Crystal, Space group, Method, Mean first-shell distance at the Si site [angstrom]
Cu₂Si₂PBi₃, No. 5, r²SCAN, 2.261
Si₆Sn₅, No. 15, PBEsol, 2.990